Calculated properties

With rev-vdW-DF2//r2SCAN+rVV10, we obtain for the ligand transfer O* + SOBr2 → O-SOBr* + Br*, which hands Br to a top In atom (originally bonded to 5 O) on bare bixbyite In2O3(111) surface (1.78 nm² cell) (remark: not checked against measurements; the ligand ends on another atom) a reaction energy ΔE = E(product) − E(separated reactants), most favorable site found of -2.43 eV.

Calculations on an ordered monolayer of the carboxylic acid C7H6O2 (R-COOH → RCOO* + ½ H2, R = phenyl) on pristine Re(0001) (5.08 molecules per nm², 2 per cell) with r2SCAN+rVV10 on rev-vdW-DF2 geometries (remark: this kind of calculation missed its lab check; such changes were mostly too negative) yield a work function shift ΔΦ on coating of -2.05 eV.